IrTaO4 (I41md) | DFT-r2SCAN | density 10.66 g/cm³ | energy above competing phases 95 meV/atom | cohesive energy 6.47 eV/atom
Sc3PbO (Pm-3m, no. 221) | DFT-r2SCAN | density 6.69 g/cm³ | cohesive energy 5.04 eV/atom | states at Fermi level 1.021 per eV per atom
NiO2 (Pnnm, no. 58) | DFT-r2SCAN | density 5.89 g/cm³ | cohesive energy 4.24 eV/atom | states at Fermi level 0.21 per eV per atom
TiV2Ru5Ge2 (P4/mbm, no. 127) | DFT-r2SCAN | density 9.03 g/cm³ | energy above competing phases 419 meV/atom | cohesive energy 5.45 eV/atom | states at Fermi level 0.50 per eV per atom
CsNbO3 (R-3) | r²SCAN+rVV10 | density 5.21 g/cm³ | energy above competing phases 32 meV/atom | cohesive energy 5.96 eV/atom
PbInF7 (P21, no. 4) | r²SCAN+rVV10 | density 6.20 g/cm³ | energy above competing phases 33 meV/atom | cohesive energy 3.73 eV/atom
BaInGeH (P3m1) | r²SCAN+rVV10 | density 5.62 g/cm³ | energy above competing phases 46 meV/atom | cohesive energy 3.36 eV/atom | states at Fermi level 0.02 per eV per atom
PdPtCu (C2/m, no. 12) | DFT-r2SCAN | density 14.39 g/cm³ | energy above competing phases 9 meV/atom | cohesive energy 4.68 eV/atom | states at Fermi level 0.88 per eV per atom
BaZnBr4 (Pbcn, no. 60) | r²SCAN+rVV10 | density 4.44 g/cm³ | energy above competing phases 13 meV/atom | cohesive energy 3.41 eV/atom
CsLu4In5 (P4/mmm) | DFT-PBE | density 8.15 g/cm³ | energy above competing phases 47 meV/atom | cohesive energy 3.19 eV/atom | states at Fermi level 0.57 per eV per atom
TmNi4Zn (F-43m) | DFT-r2SCAN | density 9.96 g/cm³ | energy above competing phases -17 meV/atom | states at Fermi level 0.56 per eV per atom
NaTi2S4 (R3m, no. 160) | vdW-DF-cx | density 3.20 g/cm³ | energy above competing phases 41 meV/atom | states at Fermi level 0.50 per eV per atom
BaNd2PdO5 (P4/mbm, no. 127) | DFT-r2SCAN | density 7.51 g/cm³ | energy above competing phases -36 meV/atom
Tl3AsO4 (P63, no. 173) | DFT-r2SCAN | density 7.26 g/cm³ | cohesive energy 3.75 eV/atom
Rb2PdF6 (Fm-3m, no. 225) | DFT-r2SCAN | density 4.18 g/cm³ | energy above competing phases -67 meV/atom | cohesive energy 3.55 eV/atom
HgCd2Cl6 (P-1, no. 2) | r²SCAN+D4 | density 4.59 g/cm³ | energy above competing phases 11 meV/atom
Zn(OH)2 (P212121, no. 19) | r²SCAN+rVV10 | density 3.24 g/cm³ | energy above competing phases 9 meV/atom | cohesive energy 3.71 eV/atom; vs experiment: density = 3.05 g/cm³ (ε)
Cs6S11 (Cm) | r²SCAN+rVV10 | density 3.39 g/cm³ | energy above competing phases 33 meV/atom | cohesive energy 3.15 eV/atom
TlBi2CuS4 (Cm, no. 8) | DFT-r2SCAN | density 6.72 g/cm³ | energy above competing phases 21 meV/atom | cohesive energy 3.20 eV/atom
LaRh2Ge2 (I4/mmm, no. 139) | DFT-r2SCAN | density 8.70 g/cm³ | energy above competing phases -49 meV/atom | cohesive energy 5.47 eV/atom | states at Fermi level 0.49 per eV per atom
Nb2SeS3 (Pm) | r²SCAN+rVV10 | density 4.87 g/cm³ | energy above competing phases 11 meV/atom | cohesive energy 5.39 eV/atom
NbO2Cl (P21/m, no. 11) | r²SCAN+D4 | density 4.12 g/cm³ | energy above competing phases 18 meV/atom
LiLuO2 (I41/amd, no. 141) | DFT-r2SCAN | density 7.50 g/cm³ | energy above competing phases 7 meV/atom | cohesive energy 6.07 eV/atom
Th2N3H (P3m1, no. 156) | r²SCAN+rVV10 | density 9.93 g/cm³ | energy above competing phases 4 meV/atom | cohesive energy 6.46 eV/atom; vs experiment: Th2N3H (monoclinic): density = 9.88 g/cm³ (powder, directly measured, not X-ray)